* Y4CuIn [P21/m], (010) surface, 10.4 Å film: PET-MAD-S 1.6 (machine-learned potential) surface energy 1.18 J/m²
* NbRu₂Al (110) [No. 123], 4.4 Å thin film: MACE-MPA-0 (machine-learned potential) surface energy 2.06 J/m²
* Mn₂Fe₃Pd (010) [No. 12], 5.3 Å thin film: HSE06 hybrid DFT (remark: doubtful: it includes the strain energy of another functional's geometry) surface energy 0.77 J/m²
* Pt₅PdCu₄ (101) [No. 123], 10.8 Å thin film: HISS (remark: doubtful: it includes the strain energy of another functional's geometry) surface energy 1.84 J/m²
* Sc₃Au₂Cu (110) [No. 123], 7.0 Å thin film: BLYP (remark: doubtful: it includes the strain energy of another functional's geometry) surface energy 1.04 J/m²
* V₃B₄ (010) [No. 71], 7.5 Å thin film: DFT (PBEsol) surface energy 4.50 J/m²
* VRu₃ (111) [No. 221], 8.7 Å thin film: DFT (PBEsol) surface energy 2.50 J/m²
* AgAuTe (001) [No. 12], 22.2 Å thin film: SCAN+rVV10 (remark: doubtful: it includes the strain energy of another functional's geometry) surface energy 0.46 J/m²